Calculated properties

With r2SCAN+rVV10//PBE0-D3(BJ), we obtain for the gas-phase reaction Rh(acac)(cod) → Rh(CH3)(cod) + CH3C(O)CHCO (acac: acetylacetonate, cod: 1,5-cyclooctadiene) (remark: not checked against measurements) a molar enthalpy of reaction at 298 K of 308.1 kJ mol⁻¹.
Calculations on the reaction MoO(NH)Cl4* → MoOCl4* + NH* on Mo/N-terminated β-Mo2N(001) with rev-vdW-DF2 yield a Mo-N separation at the saddle point for the dissociating bond of 2.77 Å, a magnitude of the imaginary frequency at the transition state in the rigid-slab approximation of 19 cm^-1, a net Bader charge of the adsorbate at the transition state of -2.73 e and a ZPE correction to the forward barrier of -0.03 eV.
With HSE06 band edges on the r2SCAN+rVV10 line-up, we obtain for an MFM capacitor at 0 V (ferroelectric: Pca21 HfO2 (001), both electrodes: Si-terminated NiSi2 (001)) (8 cation planes thick, fluorite-type NiSi2 strained to fit the film, abrupt single-domain model, polarization counted from cubic fluorite) (remark: this method missed its lab check; the electrode is strained by up to 6.7%; an electrode reconstructed) an EC − EF at the interface that the polarisation points away from of 2.25 eV, an electron barrier height for polarization directed toward the interface of 1.96 eV, a Φp (P pointing away from the interface) of 3.86 eV and a φBp at the interface where P points from the film into the electrode of 4.15 eV.
With PBEsol + Boltzmann transport, we obtain for Si-terminated B20 CoSi(110) with a flat, clean surface (cut with its top layer 0.58 Å above the next (Co/Si) layer, primitive surface cell) (remark: the same calculation in r2SCAN missed its lab check on pure metals; leaves out conduction by topological surface states) a diffuse scattering fraction 1 - p (0 for specular scattering) of 0.151, a surface-scattering contribution to the resistivity–thickness product per surface, thick-film limit, averaged over current directions of 28.35 μΩ cm nm, a surface-scattering contribution to the resistivity–thickness product per surface, thick-film limit, current along [001] of 33.24 μΩ cm nm, a surface-scattering contribution to the resistivity–thickness product per surface, thick-film limit, current along [1-10] of 23.51 μΩ cm nm, an unrelaxed 1 − p, with p the Fuchs specularity parameter (0 for specular reflection) of 0.151 and a slope of film resistivity versus inverse thickness per surface, thick-film limit, if surface scattering were fully diffuse of 187.44 μΩ cm nm.
With RPBE//rev-vdW-DF2, we obtain for SiH2 adsorbed on Rh(211) (remark: the same calculation in rev-vdW-DF2 missed its lab check; some starts fell apart, so it may be short-lived) a formation energy relative to SiH4(g) and H2(g) of -1.56 eV.
With r2SCAN+rVV10, we obtain for the band of the rock of NH2 bonded to two Mo (one mode per cell) at the reacting site after the step NH3 → NH2* + H* (NH3 dissociates at a bond to H) on bare (110)-oriented Mo (1.1 nm² cell) (remark: such values missed their lab check in r2SCAN+rVV10; the product may have lower forms) a band position (harmonic approximation) of 631 cm^-1 and a ν̃_harm with H replaced by ²H of 473 cm^-1.
Calculations on the gas-phase reaction SiMe(OMe)3 + HF → SiF(OMe)3 + CH4 with r2SCAN-D4//PBE0-D3(BJ) yield a reaction enthalpy change, ΔH_rxn (298 K) of -155.5 kJ mol⁻¹.
With transition-state theory on ωB97M-V//r2SCAN+rVV10, we obtain for the reaction O-H* + SiMe3(OMe) → O-SiMe2(OMe)* + CH4 (first ligand exchange) on silanol-terminated SiO2(101) in the α-cristobalite structure, αOH = 4.9 OH/nm² (single silanols only) (1.63 nm² cell) (remark: r2SCAN+rVV10 missed its lab check on barriers) a log k (base 10, s⁻¹) referenced to the adsorbed state, T = 100 °C of -15.1, a log k (base 10, s⁻¹) referenced to the adsorbed state, T = 200 °C of -9.4, a log k (base 10, s⁻¹) referenced to the adsorbed state, T = 300 °C of -5.7 and a log k (base 10, s⁻¹) referenced to the adsorbed state, T = 400 °C of -3.1.